First-principles data

Calculations on MoP2Ti(010) [Imm2] (d_slab = 8.2 Å) with r2SCAN yield a surface energy γ of 2.60 J/m². Calculations on In2TaVO8 [Amm2] with PET-MAD-S 1.6 (machine-learned potential) yield a bulk modulus of 82 GPa. With LDA, we obtain for a free-standing 2D crystal of S4Ta2Zn [P-3m1] (1 monolayer) a CBM depth below vacuum of 5.51 eV. Calculations on MnP-type cobalt monoarsenide with PBE yield a density of states N(E) averaged over approximately E_F ± 0.4 eV of 0.580 states/eV per atom, a spin polarization near the Fermi level of 8.57 % and a largest atomic spin magnetic moment of 0.258 μB.